Computed values

Si(100)-(2×1), with one H on each dimer atom, etch step H2O2(g) → H2O (near the surface, with no covalent bond to it) + O (on the site's neighbour Si and a further Si), with the surface's Si-Si parted (the first reaction of H2O2 near the C-Si back bond of (*Si)2(*SiH)CH; C in place of the reacting Si atom), 1.18 nm² cell
functional: r2SCAN+rVV10
remark: its k-points omit Γ, so the gap may be too wide
E_HOMO (slab, before reaction, vs. vacuum): -5.20 eV
position of the slab's lowest empty level prior to reaction, with the vacuum level set to zero: -3.55 eV

low-cristobalite SiO₂(101) carrying 4.9 single (Q³) SiOH groups per 100 Å², reaction O-H* + SiH3Me → O-SiH2Me* + H2 (first ligand exchange), lateral cell size 1.63 nm²
functional: r2SCAN+rVV10
E_HOMO − E_vac of the slab after the reaction step with any gaseous product removed: -7.87 eV
post-reaction slab LUMO (vs. vacuum, any volatile product removed): -1.32 eV
shift in the cell's dipole toward the vacuum after the step and purge of any gaseous product, referenced to the pre-step surface: 0.26 e Å